DFT results

Compound & Space group & Case & Theory & Computed energy band gap [eV] \\
\hline
LaS2 & Pnma & (100) surface, 12.1 Å film & HSE06 hybrid DFT & 1.3 \\
MgAuZn2 & I-4m2 & (100) surface, 10.1 Å film & GGA-PBEsol & 0.0 \\
CsCl-type CaPd & Pm-3m & (110) surface, 7.4 Å film & r2SCAN-L & 0.0 \\
orthorhombic MnFeB$_{3}$ & Cmcm & (0 0 1) surface, 8.8 Å slab & HSE06 hybrid DFT & 0.0 \\
tetragonal VCr$_{2}$ & I4/mmm & - & HISS & 0.0 \\
orthorhombic NbSn & Cmcm & (0 0 1) surface, 17.7 Å slab & HSE06 hybrid DFT & 0.0 \\
tetragonal CaPd$_{2}$InGa & P4/nmm & (1 0 0) surface, 8.7 Å slab & HSE06 hybrid DFT & 0.0 \\
cubic TaMnCo$_{2}$ & Fm$\bar{3}$m & (1 1 0) surface, 4.2 Å slab & vdW-DF-C09 & 0.0 \\